Simulation summary

Crystal  Symmetry  System  Theory  Result
MgCd2Se3  #36  temperature: 300  Boltzmann equation in r2SCAN+rVV10  average κ_lat (r2SCAN+vdW, 300 K) 3.75 W m⁻¹ K⁻¹; lattice thermal conductivity along the least conductive direction at 300 K (BTE, r2SCAN) 3.51 W m⁻¹ K⁻¹; κ_L,max/κ_L,min at 300 K (r2SCAN, BTE) 1.18; average phonon broadening relative to mode frequency at 300 K from the BTE with the r2SCAN functional 1.67 %; fraction of the phonon thermal conductivity carried by interband tunneling at 300 K (r2SCAN BTE) 2.53 %
ScGe2(010)  #63  -  r²SCAN  vacuum work function 4.89 eV
Ti3GeO8  #38  -  r²SCAN  magnetic moment per atom 0.00 μB per atom
Cu2ZrSe3  #12  -  perturbation theory (r2SCAN)  high-frequency dielectric constant used as input to AMSET 10.8
Y3Pd3Sb4  #220  -  Meep, on r2SCAN+rVV10  extinction ratio of the wire grid at 365 nm 39.2 dB; wire-grid polarizer transmittance at 365 nm 63 %
KMnCl3  Pnma  -  r2SCAN+rVV10  volume 23.7 Å3/atom
NaZr2AsTe2  R-3m  -  Meep, on r2SCAN  extinction ratio of the wire grid at 365 nm 24.9 dB; wire-grid polarizer transmittance at 365 nm 67 %
natisite-type Na2TiGeO5  -  -  Boltzmann equation in r2SCAN  average phonon broadening relative to mode frequency at 300 K from the BTE with the r2SCAN functional 12.41 %
Ta6Fe7 μ phase  -  -  r2SCAN+rVV10  ρλ product 20.8 10⁻¹⁶ Ω m²; ρλ along the best axis 15.9 10⁻¹⁶ Ω m²; ρλ along the worst axis 53.9 10⁻¹⁶ Ω m²; current spin polarization (I_maj − I_min)/(I_maj + I_min) 0.00 %
ordered RhIn0.75Ga0.25  #123  -  r2SCAN+rVV10  density 11.03 g/cm³; energy relative to competing phases 6 meV per atom; cohesive energy of the solid 4.86 eV per atom; total DOS at the Fermi energy 0.28 per eV per atom
Ca10(PO4)6Se  #147  -  r²SCAN  bulk modulus K 89 GPa
Ir3Si(103)  #140  -  GGA-PBEsol  vacuum work function 5.08 eV
Rb2Hg(TeO3)2  #166  -  HSE06  magnetic moment per atom 0.00 μB per atom
Y3MoO6(11-20)  #148  -  r2SCAN+U  surface energy σ 1.52 J m⁻²
Ag2HgSiSeS3  #8  -  r2SCANh  ΔE_f -0.42 eV per atom
Tb7Cu3Te12(0001)  #1  -  r²SCAN  surface energy σ 0.16 J m⁻²